DFT results

compound, space group, case, functional, remark, result
cubic BaTiO3, Pm-3m, -1% uniaxial strain along [111], PBEsol, -, "total energy per atom referenced to zero strain 1.276 meV/atom; uniaxial stress (+ tensile, − compressive) -3.140 GPa"
SnGe7Se8, No. 8, -1% axial strain in the [100] direction, rev-vdW-DF2, -, "total energy per atom referenced to zero strain 0.203 meV/atom; uniaxial stress (+ tensile, − compressive) -0.223 GPa"
Zr5C2N3, No. 12, +1.5% axial strain in the [100] direction, SevenNet-0 (machine-learned potential), -, "total energy per atom referenced to zero strain 2.732 meV/atom; uniaxial stress (+ tensile, − compressive) 4.572 GPa"
Cr3Mn3Zn2C2, No. 115, -, MACE-MPA-0 (machine-learned potential), -, formation energy from the elements -0.01 eV atom⁻¹
Sr2ZrTiO6, No. 123, -, PBEsol, -, formation energy from the elements -3.30 eV atom⁻¹
InS, -, "2D slab, using the InSe cell parameters", HSE06, -, calculated minimum direct band gap 2.956 eV
BiSbSe2Te, No. 160, -, LDA, -, formation energy from the elements -0.23 eV atom⁻¹
Cs2PdI6, No. 139, -, PBEsol, doubtful: the gap is so narrow that the bands may be inverted, harmonic mean of the directional hole effective masses 0.965 m0
In2GaAsSb2, No. 31, -, r2SCAN, -, volume per atom 30.8 Å3/atom
Sc2TaNbO8, No. 5, -, PBEsol, -, volume per atom 11.6 Å3/atom
MoReS2Se2, -, "2D slab, both in-plane lattice constants changed by -0.8%", PBE, -, average distance from each atom to its closest neighbor 2.436 Å; thickness t measured between outermost atomic centres 3.498 Å; shortest bond length from Mo to its first coordination sphere 2.404 Å; distance from molybdenum to the furthest atom in its first coordination sphere 2.594 Å
Bi2RuFeO6, No. 146, -, vdW-DF-cx, -, net magnetization 0.52 μB/atom